DFT results

According to DFT-r2SCAN, hexagonal Mo9Se11 [P63/m, #176] has a per-axis rms displacement of Mo atoms from equilibrium at 298 K of 0.089 angstrom and a per-axis rms displacement of Se atoms from equilibrium at 298 K of 0.103 angstrom.

At the DFT-r2SCAN level, MgZnGeO4 [P4122] shows a per-axis rms displacement of Mg atoms from equilibrium at 298 K of 0.068 angstrom, a per-axis rms displacement of Zn atoms from equilibrium at 298 K of 0.073 angstrom, a per-axis rms displacement of Ge atoms from equilibrium at 298 K of 0.055 angstrom and a per-axis rms displacement of O atoms from equilibrium at 298 K of 0.069 angstrom.

At the DFT-r2SCAN level, monoclinic silver metaphosphate [P21/c, #14] shows a per-axis rms displacement of Ag atoms from equilibrium at 298 K of 0.148 angstrom, a per-axis rms displacement of P atoms from equilibrium at 298 K of 0.104 angstrom and a per-axis rms displacement of O atoms from equilibrium at 298 K of 0.133 angstrom.

According to DFT-r2SCAN, dehydrated K-natrolite (Al2K2Si3O10) has a per-axis rms displacement of K atoms from equilibrium at 298 K of 0.203 angstrom, a per-axis rms displacement of Al atoms from equilibrium at 298 K of 0.093 angstrom, a per-axis rms displacement of Si atoms from equilibrium at 298 K of 0.091 angstrom and a per-axis rms displacement of O atoms from equilibrium at 298 K of 0.124 angstrom.

At the r²SCAN+U level, orthorhombic CrNaF6 [Pnma, #62] shows a per-axis rms displacement of Na atoms from equilibrium at 298 K of 0.146 angstrom, a per-axis rms displacement of Cr atoms from equilibrium at 298 K of 0.125 angstrom and a per-axis rms displacement of F atoms from equilibrium at 298 K of 0.175 angstrom.

At the DFT-r2SCAN level, YPd [Cmcm] shows a per-axis rms displacement of Y atoms from equilibrium at 298 K of 0.093 angstrom and a per-axis rms displacement of Pd atoms from equilibrium at 298 K of 0.105 angstrom.

At the r²SCAN+rVV10 level, Sr8N4S [F-43m] shows a per-axis rms displacement of Sr atoms from equilibrium at 298 K of 0.119 angstrom, a per-axis rms displacement of N atoms from equilibrium at 298 K of 0.124 angstrom and a per-axis rms displacement of S atoms from equilibrium at 298 K of 0.144 angstrom.

At the DFT-r2SCAN level, GaRuF6 [R-3] shows a per-axis rms displacement of Ga atoms from equilibrium at 298 K of 0.076 angstrom, a per-axis rms displacement of Ru atoms from equilibrium at 298 K of 0.070 angstrom and a per-axis rms displacement of F atoms from equilibrium at 298 K of 0.102 angstrom.

According to r²SCAN+rVV10, MgZnSnSe4 [I-4] has a per-axis rms displacement of Mg atoms from equilibrium at 298 K of 0.124 angstrom, a per-axis rms displacement of Zn atoms from equilibrium at 298 K of 0.127 angstrom, a per-axis rms displacement of Sn atoms from equilibrium at 298 K of 0.105 angstrom and a per-axis rms displacement of Se atoms from equilibrium at 298 K of 0.115 angstrom.

At the DFT-r2SCAN level, olivine-type ScLiGeO4 shows a per-axis rms displacement of Li atoms from equilibrium at 298 K of 0.171 angstrom, a per-axis rms displacement of Sc atoms from equilibrium at 298 K of 0.068 angstrom, a per-axis rms displacement of Ge atoms from equilibrium at 298 K of 0.067 angstrom and a per-axis rms displacement of O atoms from equilibrium at 298 K of 0.087 angstrom.

At the DFT-r2SCAN level, Ca3Ge(SO4)2(OH)6·3H2O [P63/mmc] shows a per-axis rms displacement of Ca atoms from equilibrium at 298 K of 0.092 angstrom, a per-axis rms displacement of Ge atoms from equilibrium at 298 K of 0.075 angstrom, a per-axis rms displacement of H atoms from equilibrium at 298 K of 0.170 angstrom, a per-axis rms displacement of S atoms from equilibrium at 298 K of 0.084 angstrom and a per-axis rms displacement of O atoms from equilibrium at 298 K of 0.115 angstrom.

According to DFT-r2SCAN, trigonal IrPdBaO6 [P312, #149] has a per-axis rms displacement of Ba atoms from equilibrium at 298 K of 0.097 angstrom, a per-axis rms displacement of Pd atoms from equilibrium at 298 K of 0.072 angstrom, a per-axis rms displacement of Ir atoms from equilibrium at 298 K of 0.072 angstrom and a per-axis rms displacement of O atoms from equilibrium at 298 K of 0.099 angstrom.